We ran PBEsol on Pt3Fe (Cmmm) (+1.5% biaxial strain in the (001) plane) and found that its longest distance from Fe to its first shell of neighbours is 2.757 Å and its strain normal to the (001) plane is -1.128 %.
When Ta5Ge3 (No. 140) (under biaxial strain of +1% in the (001) plane) is calculated with r²SCAN, the lattice constant a is 6.697 Å, the lattice constant c is 11.93 Å, the density is 13.93 g/cm³, the mean distance to the nearest neighbour is 2.644 Å, the shortest distance from Ta to its first shell of neighbours is 2.601 Å and the longest distance from Ta to its first shell of neighbours is 3.151 Å. In experiments on unstrained Ta5Ge3 (α, I4/mcm), a = 6.599, c = 12.01 Å.